{"formula": "Sr(N3)2", "sg": "Fddd", "xc": "the study of doping limits (r²SCAN, against HSE06's band edges)", "n-type pinning energy below the CBM [eV]": -0.11, "p-type pinning energy relative to the VBM [eV]": 2.77}
{"formula": "T2-MgAl2C2", "xc": "the study of doping limits (r²SCAN, against HSE06's band edges)", "n-type pinning energy below the CBM [eV]": 0.22, "p-type pinning energy relative to the VBM [eV]": -0.09}
{"formula": "BaSi2O2N2", "sg": "Pbcn, #60", "xc": "the study of doping limits (r²SCAN+rVV10, against HSE06's band edges)", "n-type pinning energy below the CBM [eV]": 0.29, "p-type pinning energy relative to the VBM [eV]": 1.20}
{"formula": "SrGa2As2", "sg": "P2/m", "xc": "the study of doping limits (r²SCAN, against HSE06's band edges)", "n-type pinning energy below the CBM [eV]": 0.09, "p-type pinning energy relative to the VBM [eV]": -1.02, "lesser of the p-type doping limit above E_V and the n-type doping limit below E_C [eV]": -1.02}
{"formula": "YAg3P2S8", "sg": "C2/c, #15", "xc": "the study of doping limits (r²SCAN+rVV10, against HSE06's band edges)", "n-type pinning energy below the CBM [eV]": 1.40, "p-type pinning energy relative to the VBM [eV]": 0.20}
{"formula": "AgInGeSe4", "sg": "I-4, #82", "xc": "the study of doping limits (r²SCAN+rVV10, against HSE06's band edges)", "n-type pinning energy below the CBM [eV]": 0.19, "p-type pinning energy relative to the VBM [eV]": 0.33}
{"formula": "Li2BaSnTe4", "sg": "I-42m, #121", "xc": "the study of doping limits (r²SCAN, against HSE06's band edges)", "n-type pinning energy below the CBM [eV]": -0.029, "p-type pinning energy relative to the VBM [eV]": -0.05}
{"formula": "In10Sn6S21", "sg": "P1", "xc": "the study of doping limits (r²SCAN, against HSE06's band edges)", "n-type pinning energy below the CBM [eV]": 0.51, "p-type pinning energy relative to the VBM [eV]": 0.49}
{"formula": "C2H4O2N2", "sg": "P21/c", "xc": "the study of doping limits (r²SCAN+rVV10, against HSE06's band edges)", "n-type pinning energy below the CBM [eV]": 2.91, "p-type pinning energy relative to the VBM [eV]": 1.96}
{"formula": "AgZn2InO4", "sg": "I-42m, #121", "xc": "the study of doping limits (r²SCAN, against HSE06's band edges)", "n-type pinning energy below the CBM [eV]": -0.21, "p-type pinning energy relative to the VBM [eV]": 1.58}
{"formula": "TbNiBi", "sg": "F-43m", "xc": "the study of doping limits (r²SCAN, against HSE06's band edges)", "n-type pinning energy below the CBM [eV]": -0.642, "p-type pinning energy relative to the VBM [eV]": -1.02}
{"formula": "post-perovskite CaPtO3", "xc": "the study of doping limits (r²SCAN, against HSE06's band edges)", "n-type pinning energy below the CBM [eV]": 0.514, "p-type pinning energy relative to the VBM [eV]": -0.78}
{"formula": "breyite (CaSiO3)", "sg": "P-1, #2", "xc": "the study of doping limits (r²SCAN, against HSE06's band edges)", "n-type pinning energy below the CBM [eV]": 1.00, "p-type pinning energy relative to the VBM [eV]": 0.89}
{"formula": "SrMg2N2", "sg": "P-3m1, #164", "xc": "the study of doping limits (r²SCAN, against HSE06's band edges)", "n-type pinning energy below the CBM [eV]": 0.22, "p-type pinning energy relative to the VBM [eV]": 0.43, "lesser of the p-type doping limit above E_V and the n-type doping limit below E_C [eV]": 0.22}
{"formula": "ordered Cd0.5Zn0.5Te0.25Se0.75", "sg": "C2, #5", "xc": "the study of doping limits (r²SCAN+rVV10, against HSE06's band edges)", "n-type pinning energy below the CBM [eV]": -0.36, "p-type pinning energy relative to the VBM [eV]": -0.25}
{"formula": "La2(CN2)3", "sg": "C2/m, #12", "xc": "the study of doping limits (r²SCAN+rVV10, against HSE06's band edges)", "n-type pinning energy below the CBM [eV]": -0.11, "p-type pinning energy relative to the VBM [eV]": 1.54}
{"formula": "Ga2Te3", "sg": "Cc", "xc": "the study of doping limits (r²SCAN+rVV10, against HSE06's band edges)", "n-type pinning energy below the CBM [eV]": 0.21, "p-type pinning energy relative to the VBM [eV]": -0.24}
{"formula": "SnIrSe", "sg": "P21/c, #14", "xc": "the study of doping limits (r²SCAN, against HSE06's band edges)", "n-type pinning energy below the CBM [eV]": -0.55, "p-type pinning energy relative to the VBM [eV]": -0.33}
{"formula": "LiGe3SbTe5", "sg": "R3m", "xc": "the study of doping limits (r²SCAN, against HSE06's band edges)", "n-type pinning energy below the CBM [eV]": 1.033, "p-type pinning energy relative to the VBM [eV]": 0.26}
{"formula": "beta′-As2Te3", "sg": "P21/m", "xc": "the study of doping limits (r²SCAN+rVV10, against HSE06's band edges)", "n-type pinning energy below the CBM [eV]": 0.28, "p-type pinning energy relative to the VBM [eV]": -0.08}
{"formula": "RbGe3As3", "sg": "Pnma, #62", "xc": "the study of doping limits (r²SCAN, against HSE06's band edges)", "n-type pinning energy below the CBM [eV]": 0.55, "p-type pinning energy relative to the VBM [eV]": 0.46, "lesser of the p-type doping limit above E_V and the n-type doping limit below E_C [eV]": 0.46}
{"formula": "SnNb2O6", "sg": "C2/c, #15", "xc": "the study of doping limits (r²SCAN, against HSE06's band edges)", "n-type pinning energy below the CBM [eV]": 0.33}
{"formula": "MgCd2S3", "sg": "Cmc21", "xc": "the study of doping limits (r²SCAN+rVV10, against HSE06's band edges)", "n-type pinning energy below the CBM [eV]": -0.43, "p-type pinning energy relative to the VBM [eV]": 0.13, "higher of the two doping limits, each measured into the gap from its band edge [eV]": 0.13}
{"formula": "InSb2S4I", "sg": "C2/m, #12", "xc": "the study of doping limits (r²SCAN+rVV10, against HSE06's band edges)", "n-type pinning energy below the CBM [eV]": 0.408}